Compound	Space group	Functional	Remark	E_f [eV/atom]
K8Na3Tl13	R-3m	LDA	doubtful: it includes the strain energy of another functional's geometry	-0.17